Formula, System, Theory, Remark, Result
Si dangling bond with two N and one O back bonds near the Si(001)/Si4O5N2 interface, "4.1 Å into the amorphous Si4O5N2 from interface 1, total charge 0, reaction: Si-H + H2O → Si-OH + H2", r2SCAN+rVV10, one path at one site in one model; an end point may not be fully relaxed; not checked against measurements, energy of the initial state with respect to a lone neutral passivated site and a free H2O molecule -0.49 eV; relative energy of the final state (zero = neutral passivated site alone + H2O gas) -2.40 eV
"threefold-coordinated Si atom with one dangling bond and three Si neighbours, near the interface between Al2O3 and Si(001)", "0.9 Å into the Si from interface 1, the upper (001) face of Si against Al2O3, total charge 0, reaction: Si-H + H2O → Si-OH + H2", r2SCAN+rVV10, one path at one site in one model; not checked against measurements, energy of the initial state with respect to a lone neutral passivated site and a free H2O molecule -0.14 eV; relative energy of the final state (zero = neutral passivated site alone + H2O gas) -0.43 eV
Si dangling bond back-bonded to three C atoms near the interface of SiO2 on the polar (0001) and (000-1) faces of 4H-SiC, "0.8 Å into the 4H-SiC from interface 1, the Si face, (0001), of 4H-SiC against SiO2, total charge 0, reaction: Si-Cl + H2O → Si-OH + HCl", HSE06, one path at one site in one model; an end point may not be fully relaxed; not checked against measurements, energy of the initial state with respect to a lone neutral passivated site and a free H2O molecule 0.18 eV; relative energy of the transition structure (zero: neutral passivated defect alone + gaseous H2O) 1.87 eV; relative energy of the final state (zero = neutral passivated site alone + H2O gas) -0.05 eV
•Si≡Si_3 centre near the interface of Si(001)/SiO2/HfO2, "0.6 Å into the Si from interface 4, the lower (001) face of Si against SiO2, total charge 0, reaction: Si-H + H2O → Si-OH + H2", HISS, one path at one site in one model; an end point may not be fully relaxed; the path dips below its start; not checked against measurements, energy of the initial state with respect to a lone neutral passivated site and a free H2O molecule 0.38 eV
Ge dangling bond back-bonded to two Ge and one O near the GeO2/Ge(001) interface, "0.9 Å into the Ge from interface 1, total charge 0, reaction: Ge-H + H2O → Ge-OH + H2", r2SCAN+rVV10, one path at one site in one model; an end point may not be fully relaxed; the path dips below its start; not checked against measurements, energy of the initial state with respect to a lone neutral passivated site and a free H2O molecule 0.05 eV
"Si dangling bond with three Si back-bonds near the SiO2/Si0.75Ge0.25(001) interface, the Si0.75Ge0.25 strained to Si", "0.8 Å into the Si0.75Ge0.25 from interface 2, total charge 0, reaction: Si-H + H2O → Si-OH + H2", HISS, one path at one site in one model; not checked against measurements, energy of the initial state with respect to a lone neutral passivated site and a free H2O molecule 0.38 eV; relative energy of the transition structure (zero: neutral passivated defect alone + gaseous H2O) 1.83 eV; relative energy of the final state (zero = neutral passivated site alone + H2O gas) 0.26 eV